First-principles data

1. amorphous form of InGaZnO4, O atom (neighbours Zn at 1.89 Å (which has 4 O), Ga at 1.97 Å (4 O), In at 2.37 Å (6 O), In at 2.37 Å (6 O); 1.89 Å from the defect) at an O vacancy (charge 0; the missing O was bonded to 1 In and 2 Ga; nearest metals Ga at 1.6 Å, Ga at 1.8 Å, In at 2.3 Å, Zn at 2.9 Å and Zn at 3.0 Å): HSE06 on r2SCAN geometries (remark: such values missed their lab check; a learned potential made the glass) ¹⁷O C_Q -2.35 MHz, quadrupole asymmetry parameter η 0.70